Simulation summary

Q: What does DFT (r2SCAN) give for ScBi₃Ba₄O₁₂ (#229)?
A: The bare Drude plasma energy is 1.80 eV, the lowest plasmon energy ħω_pl is 0.95 eV, the spectral width of the transmission window above the plasmon is 0.69 eV, the solar absorptance of an opaque sample is 80 %, the VLT (10 nm film) is 72 % and the average interband dielectric loss factor ε″ over the 800–2500 nm band is 0.88.

Task: estimate the DFT (r2SCAN) result for Mn₄Cr₅ (#139).
Answer: density of electronic states at εF 0.65 per eV per atom

Q: What does r2SCAN+U give for PaMnCa₂O₆ (#14)?
A: The effective hole mass along the ab-plane normal is 0.67 m₀, the hole effective mass along the b axis is 6.6 m₀ and the effective hole mass parallel to a is 9.4 m₀.

Q: What does r2SCAN+rVV10 give for Bi₂LuLiCs₂ (#72)?
A: The E_hull is 0.0 meV/atom, the cohesive energy Ec is 2.89 eV atom⁻¹, the density is 6.05 g/cm^3 and the spin-orbit-corrected formation energy per atom is -0.735 eV atom⁻¹.

Q: What does hybrid DFT (HSE06) give for AlGaBaH₂ (#156)?
A: The calculated Eg is 0.00 eV.

Task: estimate the hybrid DFT (HSE06) result for MgYbK₂As₂ (#115).
Answer: calculated Eg 1.31 eV

Task: estimate the DFT (r2SCAN) result for phase III thallium(I) nitrate.
Answer: conduction-band effective mass along a 3.2 m₀, me*[010] 3.5 m₀ and me*[001] 3.7 m₀

Q: What does DFT (r2SCAN) give for TiRhIrGa (I-4m2) (remark: metallic, and in good metals electrons carry most of the heat)?
A: The κel at 300 K from the Wiedemann–Franz relation is 37 W/m·K, the B/G ratio is 2.18, the vl is 5.60 km/s, the shear wave velocity is 2.99 km/s, the average speed of sound is 3.34 km/s, the Debye temperature TD is 411 K and the glass limit of κ_lat is 1.1 W/m·K.

Q: What does DFT (r2SCAN) give for NiCo₉V₂ (#123)?
A: The bare Drude plasma energy is 3.58 eV, the lowest plasmon energy ħω_pl is 12.23 eV, the −Re(ε)/Im(ε) at a wavelength of 633 nm is 0.28, the solar absorptance of an opaque sample is 33 %, the VLT (10 nm film) is 13 % and the width of the energy range where the principal components of Re ε differ in sign is 0.00 eV.

Q: What does DFT (r2SCAN) give for LaNi2Al2 (Fddd)?
A: The plasma energy is 3.21 eV, the root mean square (RMS) electron velocity on the Fermi surface is 3.38 ×10⁵ m/s, the λ × ρ0 is 17.3 ×10⁻¹⁶ Ω m², the minimum plasma energy ħω_p is 2.90 eV, the ħω_p (max) is 3.65 eV and the ρλ product along the best axis is 13.9 ×10⁻¹⁶ Ω m².

Q: What does DFT (r2SCAN) give for AlGa₂Ti₂ (#83)?
A: The density of electronic states at εF is 0.55 per eV per atom.

Task: estimate the DFT (r2SCAN) result for yavapaiite-type BaSnP₂O₈.
Answer: elastic constant C11 93.0 GPa, elastic constant C12 50.5 GPa, elastic constant C13 23.7 GPa, elastic constant C22 210 GPa, elastic constant C23 62.9 GPa and elastic constant C33 130 GPa